DFT results

Task: estimate the LAK on r2SCAN geometries result for an O atom (bonded to 3 In and 1 Ga; 2.50 Å from the defect) at interstitial H (charge -1; as H on metal; nearest metals Ga at 1.6 Å, Zn at 2.4 Å, Zn at 2.4 Å, Zn at 2.8 Å and In at 3.0 Å) in low-density a-InGaZnO4 model with ρ = 5.24 g·cm⁻³ (remark: such values missed their lab check; a learned potential made the glass; usually not the lowest form at this charge).
Answer: quadrupole coupling C_Q of ¹⁷O -1.36 MHz